- SiI3OCH3/NbSi2(10-12) (Si-terminated): r²SCAN+rVV10//rev-vdW-DF2 (remark: the same calculation in rev-vdW-DF2 missed its lab check on binding energies) adsorption free energy in the harmonic approximation at 200 °C and 10 Pa 0.62 eV, adsorption free energy in the harmonic approximation at 300 °C and 10 Pa 0.90 eV, adsorption free energy in the harmonic approximation at 400 °C and 10 Pa 1.18 eV
- gas-phase electron-impact dissociative ionization e + SeOF2 → SeF2⁺ + O + 2e: r²SCAN-D4//ωB97X-D3(BJ) (remark: not checked against measurements) thermochemical onset at 0 K 14.44 eV
- the gas-phase reaction CoCp(CO)(SMe2) → CoCp(SMe2) + CO: a collision-limit estimate on PBE0-D3(BJ) (remark: not checked against measurements; a ground state's spin is unsure) upper bound on log10(k∞/s⁻¹) at 200 °C 5.4, upper bound on log10(k∞/s⁻¹) at 300 °C 7.9, upper bound on log10(k∞/s⁻¹) at 400 °C 9.6
- Ru self-diffusion along the coincidence interface of Ru(0001) with Ti(0001), 16:13 lattice match, 13.9° rotation, strains of 2.2% and 2.2% in Ti: RPBE (remark: the same calculation in r2SCAN missed its lab check; an idealized interface; metastable, as the host can rebuild around the defect) formation energy of a Ru vacancy, E_f^vac 1.95 eV, energy of formation of a Ru self-interstitial 0.32 eV